Simulation summary

In₂Ga₄PSb₅ (Pm, no. 6), Ge replacing Sb (GeSb) (site 2 of 5), sublattice concentration 1/10
functional: GGA-PBEsol
remark: doubtful: it includes the strain energy of another functional's geometry
substitution energy: 0.4 eV

SnHfO3 (R-3), sheet, 2 layers
functional: DFT-LDA
ionization potential: 5.2 eV

(11-20)-oriented ZrWC surface (P3m1, no. 156), slab thickness = 4.7 Å
functional: r²SCAN
work function: 3.3 eV

willemite-II Si₃N₄, C replacing N (CN), sublattice concentration 1/16
functional: mBJ
net spin moment of the cell: 1 μB
largest spin moment on one atom: 0.410 μB